Calculated properties

Task: estimate the r²SCAN+rVV10 shifted to the HSE06 gap result for ordered ZnTe0.5Se0.5 (#156).
Answer: calculated energy difference ΔE (absorption onset minus band gap) 0.51 eV, photon energy at which the direct absorption coefficient reaches 10 μm⁻¹ 3.59 eV, direct-transition absorption coefficient α(589 nm) 1.5 per μm and maximum theoretical PV efficiency for a 0.5-micrometer-thick absorber (direct absorption only) 20.8 %

Q: What does r²SCAN shifted to the HSE06 gap + SOC give for Bi1 Hf2 Ir2 Sb1 (#6)?
A: The calculated energy difference ΔE (absorption onset minus band gap) is 0.00 eV, the photon energy at which the direct absorption coefficient reaches 10 μm⁻¹ is 2.07 eV, the direct-transition absorption coefficient α(589 nm) is 11 per μm and the maximum theoretical PV efficiency for a 0.5-micrometer-thick absorber (direct absorption only) is 20.9 %.

Q: What does r²SCAN shifted to the HSE06 gap + SOC give for Bi3InS6 (R3m)?
A: The calculated energy difference ΔE (absorption onset minus band gap) is 0.16 eV, the photon energy at which the direct absorption coefficient reaches 10 μm⁻¹ is 1.90 eV, the direct-transition absorption coefficient α(589 nm) is 19 per μm and the maximum theoretical PV efficiency for a 0.5-micrometer-thick absorber (direct absorption only) is 24.3 %.

Q: What does r²SCAN+rVV10 shifted to the HSE06 gap give for MgCdTe2 (I-42d)?
A: The calculated energy difference ΔE (absorption onset minus band gap) is 0.03 eV, the photon energy at which the direct absorption coefficient reaches 10 μm⁻¹ is 3.43 eV, the direct-transition absorption coefficient α(589 nm) is 0.00 per μm and the maximum theoretical PV efficiency for a 0.5-micrometer-thick absorber (direct absorption only) is 12.5 %.